With r2SCAN meta-GGA, we obtain for CaY5In6 (space group Immm) a ρλ figure of merit along the worst transport axis of 24.8 ×10⁻¹⁶ Ω m².

Calculations on BaNi4As2 (space group Cmmm, orthorhombic) with r2SCAN meta-GGA yield a width of the hyperbolic frequency range of 0.00 eV and a mean imaginary dielectric constant ε₂ due to interband transitions at wavelengths of 800 to 2500 nm of 33.

Calculations on TlMnInCl4 (space group P2_1/m, monoclinic) with r2SCAN+U+rVV10 yield a Curie–Weiss θ of -5.0 K.

With r2SCAN+rVV10, we obtain for Cs4CuP2Cl12 (space group C2/m) a calculated minimum direct band gap of 0.98 eV.

Calculations on MnFeSi (space group P3m1) with r2SCAN meta-GGA yield a calculated energy band gap of 0.00 eV.

Calculations on CaScSe2 (space group R-3m, rhombohedral) with r2SCAN meta-GGA yield a reflectance dip wavelength of 520 nm and a R at the reflectance dip of 10 %.

With r2SCAN meta-GGA, we obtain for Ru5Si3 (space group Pbam, orthorhombic) an Im ε_inter at ħω = 0.5 eV of 87, an Im ε_inter at ħω = 0.75 eV of 49, an Im ε_inter at ħω = 1 eV of 38, an Im ε_inter at ħω = 1.25 eV of 33, an Im ε_inter at ħω = 1.5 eV of 30 and an Im ε_inter at ħω = 2 eV of 25.

With r2SCAN meta-GGA, we obtain for Y11Cu4Zn9 (space group Cmmm, orthorhombic) a ρλ figure of merit along the worst transport axis of 60.3 ×10⁻¹⁶ Ω m².

With r2SCAN+rVV10 shifted to the HSE06 gap, we obtain for Rb3SrCa2Cl9 (space group P-3m1, trigonal) a refractive index for 589 nm light polarised normal to the c axis of 1.62 and a refractive index at 589 nm for light polarized along c of 1.63.

Calculations on MgTiRhIr (space group F-43m, cubic) with r2SCAN meta-GGA yield an Im ε_inter at ħω = 0.5 eV of 89, an Im ε_inter at ħω = 0.75 eV of 68, an Im ε_inter at ħω = 1 eV of 54, an Im ε_inter at ħω = 1.25 eV of 44, an Im ε_inter at ħω = 1.5 eV of 30 and an Im ε_inter at ħω = 2 eV of 19.

Calculations on HgCN2 (space group P2_1/c, monoclinic) with r2SCAN+rVV10 yield an elastic stiffness constant C46 of -0.5 GPa.

With r2SCAN meta-GGA, we obtain for Y2AuSi (space group Amm2, orthorhombic) a bare conduction-electron plasma energy Ep of 2.73 eV, a minimum Drude plasma frequency over polarization directions of 1.88 eV, a ħω of the lowest plasmon of 13.54 eV, a solar energy absorption of an opaque layer of 50 %, a daylight transmission at 10 nm thickness of 27 % and a width of the hyperbolic frequency range of 0.00 eV.

With r2SCAN+U, we obtain for RbCrP2O7 (space group P21/c) an electric field gradient (EFG) Vzz at rubidium nuclei of -4.20 ×10²¹ V/m², an EFG asymmetry (Rb) of 0.59, a Rb quadrupolar coupling constant CQ (absolute value) of 13.6 MHz, a highest zero-field quadrupole resonance frequency of the Rb nuclei of 7.16 MHz, an electric field gradient (EFG) Vzz at chromium nuclei of -0.40 ×10²¹ V/m² and an EFG asymmetry (Cr) of 0.56.

Calculations on Cs2YbMgAs2 (space group P-4m2, tetragonal) with r2SCAN+rVV10 yield a volume of 32.7 A^3/atom.

Calculations on Fr2ReCl6 (space group Fm-3m) with r2SCAN+rVV10 yield a magnitude of the Re spin magnetic moment with spin-orbit coupling of 1.79 μ_B.

Calculations on La2WMoC3 (space group Cm) with r2SCAN meta-GGA yield a volume of 16.5 A^3/atom.

With r2SCAN meta-GGA, we obtain for Ti8Ir7Al15 (space group Imm2, orthorhombic) a ρλ figure of merit along the worst transport axis of 43.9 ×10⁻¹⁶ Ω m².

Calculations on Ba2Ag2Te3 (space group C2/m, monoclinic) with r2SCAN+rVV10 yield a formation energy relative to the convex hull of 32 meV per atom, a cohesive energy per atom of 3.84 eV/atom, a ρ_calc of 6.27 g cm⁻³ and a ΔHf (incl. SOC) of -1.220 eV/atom.

Calculations on Ba2IrPd3Sn4 (space group P-4m2) with r2SCAN meta-GGA yield a per-atom electron population of the occupied Sn(5s) states of 1.5, a centre of gravity of the occupied Sn 5s states with respect to the Fermi energy of -7.42 eV, a per-atom electron population of the occupied Sn(5p) states of 2.9 and a centre of gravity of the occupied Sn 5p states with respect to the Fermi energy of -2.77 eV.

With r2SCAN meta-GGA, we obtain for Pb2SiO4 (space group C2/c, monoclinic) an average Bader charge of Pb of 1.35 e, an average Bader charge of Si of 3.32 e and an average Bader charge of O of -1.50 e.

With r2SCAN meta-GGA, we obtain for Ag3Hf2F14 (space group P-1, triclinic) a B/G ratio of 1.83, a longitudinal elastic wave velocity (vl) of 3.41 km s⁻¹, a transverse sound velocity of 1.92 km s⁻¹, an average elastic wave velocity vm of 2.13 km s⁻¹, a Debye temperature θD of 259 K and a κL,min of 0.67 W/m-K.

With r2SCAN meta-GGA, we obtain for Ti2IrGa3 (space group P63/mmc) a titanium 3d density of states at the Fermi energy per eV per titanium atom of 0.77, an iridium 5d density of states at the Fermi energy per eV per iridium atom of 0.27, a gallium 4s density of states at the Fermi energy per eV per gallium atom of 0.051 and a gallium 4p density of states at the Fermi energy per eV per gallium atom of 0.21.

Calculations on MgScInBr6 (space group P312) with r2SCAN+rVV10 shifted to the HSE06 gap yield a static refractive index n(0) of 1.99, a high-frequency dielectric constant of 3.94, an index of refraction at 589 nm of 2.08, a long-wavelength birefringence of 0.020, a birefringence at 589 nm of 0.032 and a Vd of 13.

Calculations on Y2MnGe2 (space group C2/m, monoclinic) with r2SCAN meta-GGA yield a per-atom electron population of the occupied Y(4d) states of 2.1, a centre of gravity of the occupied Y 4d states with respect to the Fermi energy of -2.25 eV, a per-atom electron population of the occupied Mn(3d) states of 5.6, a centre of gravity of the occupied Mn 3d states with respect to the Fermi energy of -3.16 eV, a per-atom electron population of the occupied Ge(4s) states of 1.4 and a centre of gravity of the occupied Ge 4s states with respect to the Fermi energy of -8.99 eV.